Computed values

When C3 N1 Ti3 V1 (Pmmm, #47) is calculated with r2SCAN, the volume is 9.6 Å³ per atom.